MS-PBEl gives ordered PtNi₂Al₂.₅Ga₀.₅ (I4mm, #107) (far configuration) (remark: doubtful: it includes the strain energy of another functional's geometry) an E_int of the pair (< 0 for attraction) of 0.229 eV.
r²SCAN gives a (001)-oriented GaNi₈Pt₂ surface (C2/m, #12) (t_film = 10.9 Å) a surface energy per unit area of 2.44 J/m2.
r²SCAN gives TiCrAgS₄ (P2/m, #10) a largest on-site spin moment of 2.814 μ_B.
r²SCAN+SOC gives a (110)-oriented B2 ZnRh surface (t_film = 14.7 Å) a surface energy per unit area of 1.89 J/m2.
PBEsol+D3(BJ) predicts that a (100)-oriented AgAu₅ surface (Cmmm, #65) (t_film = 12.4 Å) has an average DOS within approximately ±0.2 eV of the Fermi level of 0.265 states/eV per atom.
MACE-MPA-0 (machine-learned potential) predicts that Sn substituting for In in In4PAsSb2 (I-42m) (1 in 16) has a substitutional energy of 0.60 eV.
PBEsol+D3(BJ) predicts that SnSO₅ (C2/c, #15) (remark: doubtful: it includes the strain energy of another functional's geometry) has an E_form of -1.53 eV per atom.
OFR2 predicts that the neutral V_{Rh} defect in Al₃RhIr₂ (P4/mmm, #123) (supercell of 24 atoms) has an average DOS within approximately ±0.4 eV of the Fermi level of 0.245 states/eV per atom.
PBEsol predicts that Y₂Sc₂CSn₂ (I4/mmm, #139) (remark: without LO-TO splitting) has a highest phonon wavenumber at q = 0 (without LO–TO splitting) of 505 1/cm.
HSE06 predicts that the (010) surface of Co2V2O7 (C2/m) (8.5 Å film) has an ionization potential of 7.22 eV.
r²SCAN+D3(BJ)-ATM predicts that the Y_{Ba} defect in barium carbide (C2/c, #15) (substituted fraction x = 1/8) has a substitutional energy of -0.41 eV.
vdW-DF3-opt1 gives a (010)-oriented SnPb₄SSe₄ surface (C2/m, #12) (t_film = 8.5 Å) (remark: doubtful: it includes the strain energy of another functional's geometry) a surface energy per unit area of 0.45 J/m2.